Compound; Space group; Method; Theoretical density [g/cm3]
hafnium cobalt boride Hf2Co21B6; Fm-3m, no. 225; r2SCAN meta-GGA; 9.45